Calculated properties

## Ag₅AuSn₄Sb₄ (space group P1̄)
PET-MAD-S 1.6 (machine-learned potential) results
E_f: 0.1 eV/atom

## AuInSSe (space group Cm)
DFT (PBEsol) results
average volume per atom: 26 A^3/atom

## NiO (space group Fm3̄m)
DFT (r2SCAN) results
remark: not the ground state
lattice parameter along the a axis: 4.189 Å
experiment: a = 4.2 Å (NaCl type, cubic phase, above about 470 K)

## (010)-oriented Cu₂SiSeTe₂ surface (space group Cmc2₁), 10.5 Å thick film
DFT (PBEsol) results
ionization energy: 4.7 eV